Calculated properties

formula, space group, case, measured, functional, remark, result
Cr2Ni6V7, P2/m, -, -, PBE, -, maximum spin magnetic moment on a single atom 0.000 μB
CuBiTe2, R-3m, at 6 GPa, -, r²SCAN+rVV10, -, "near-Fermi-level density of states (DOS, window half-width ≈ 0.2 eV) 0.283 states/eV per atom; average Fermi velocity 7.450 10⁵ m/s"
BaCoNiO5Sr, Pmmm, -, -, PBE, -, total magnetic moment per atom 0.47 μB per atom
Li7O6Sb, R3, [1-100]–[11-20] shear strain: +2.4%, -, PBEsol, doubtful, harmonic mean of the directional hole effective masses 4.015 m0
Ga3InN4, Pm-3m, -, -, PBEsol, -, formation energy -0.01 eV atom⁻¹
GeSSe3Sn, -, free-standing 2D crystal, -, HSE06, doubtful, E_vac − E_CBM 5.57 eV
Ge2HfSiN4O2, P1, -, -, GW (G0W0 from PBE), -, calculated smallest direct gap 4.644 eV
AsBrCdHg, R3m, [0001] axis strained uniaxially by -2.4%, -, PBEsol, -, a-axis lattice constant 4.485 Å; unit cell dimension c 20.95 Å; ρ 6.387 g/cm^3; average nearest-neighbour interatomic distance 2.624 Å; min. Cd–1NN distance 2.597 Å; maximum first-shell bond length around cadmium 2.597 Å
AlCuNi, I-4m2, -, -, PBE, -, cell volume per atom 14.4 Å³/atom
TaTiW2, P2/m, -, -, r²SCAN+SOC, doubtful: it includes the strain energy of another functional's geometry, formation energy -0.01 eV atom⁻¹
Bi3Y5, P63/mcm, -, -, PET-OMAD-S (machine-learned potential), -, single-crystal elastic constant C44 29.55 GPa
Mo3S4Se2, -, sheet, -, PBEsol, doubtful, E_vac − E_CBM 3.74 eV
GeN8Sn5, F-43m, [001] axis strained uniaxially by +1.5%, -, PBEsol, -, cell volume per atom 12.7 Å³/atom
Mo4S5Se3, Cm, -3.6% biaxial strain in the (100) plane, -, vdW-DF2, -, harmonic mean of the directional hole effective masses 1.241 m0; strain energy 36.66 meV atom⁻¹; average of the two in-plane principal stresses (tension taken as positive) -7.964 GPa
Hf2VZr, Imm2, "+1% biaxial strain in (001), no Poisson relaxation", -, PBEsol, -, total magnetic moment per atom 0.49 μB per atom
MoSe4Ta, P-6m2, "uniaxial ε_[11-20] = +1.6%, ε⊥ = 0", -, rev-vdW-DF2, -, average nearest-neighbour interatomic distance 2.569 Å; min. Se–1NN distance 2.551 Å; maximum first-shell bond length around selenium 2.598 Å
rhombohedral GeSe, R3m, -, "GeSe (orthorhombic distorted rocksalt, Pnma): band gap 1.1 eV", optB88-vdW, -, calculated energy gap 0.61 eV
O6Sr2TiZr, I4/m, -, -, HSE06, -, calculated energy gap 4.13 eV
CdSeTeZn, P3m1, -, -, PBE, -, cell volume per atom 29.5 Å³/atom
InN6Sc5, Cmmm, -, -, r²SCAN, -, cell volume per atom 11.7 Å³/atom
Al2Ga3Sb5, Imm2, -, "Al0.4Ga0.6Sb (alloy, F-43m): band gap 1.16 eV (300 K, cast ingot, p-type 8.6e17 to 2.8e18 cm-3, optical)", PBE, -, calculated energy gap 0.58 eV
MoO9W2, P-3m1, -, -, r²SCAN, -, formation energy -2.19 eV atom⁻¹
Cl2LiNa, P4/mmm, -, -, B3LYP, -, calculated energy gap 7.17 eV
InGa4N5, R3m, +3% biaxial strain in the (0001) plane, -, PET-OMat-S (machine-learned potential), -, cell volume per atom 13.2 Å³/atom
As2BeGe, R3m, -, -, PBEsol+D3(BJ), -, "near-Fermi-level density of states (DOS, window half-width ≈ 0.2 eV) 0.066 states/eV per atom"
GeSi2, P-3m1, -2% (0001) biaxial strain, -, LDA, without LO-TO splitting, ω_max(Γ) 514 cm⁻¹
h-BN, P63/mmc, +0.5% biaxial strain in the (0001) plane, -, r²SCAN+rVV10, -, strain energy 1.420 meV atom⁻¹; average of the two in-plane principal stresses (tension taken as positive) 5.518 GPa
GeSi, Cm, -, -, PET-OMAD-S (machine-learned potential), -, configurational energy (I212121 ordering taken as zero) 0.229 meV atom⁻¹
Pd5Pt3, Cmm2, +1% (001) biaxial strain, -, EAM (force field), -, strain energy 2.912 meV atom⁻¹; average of the two in-plane principal stresses (tension taken as positive) 3.146 GPa
Hf3O8Zr, P-4m2, +0.75% (100) biaxial strain, -, PBE0@PBE, -, calculated energy gap 7.11 eV
Co3RuSi8, Cmmm, -, -, PBE, -, cell volume per atom 13.4 Å³/atom
NbP, P-6m2, +0.75% biaxial strain in the (0001) plane, -, PBEsol, -, ε⊥ (normal to the (0001) plane) -0.556 %